* ordered PbZr0.5Hf0.5O3 (Fm-3m, cubic): DFT (PBEsol) mean electron effective mass 0.26 electron masses